Formula; Space group; Method; Average first-shell bond length around the Ba site [Å]
BaGa2O4; P21; r²SCAN; 2.782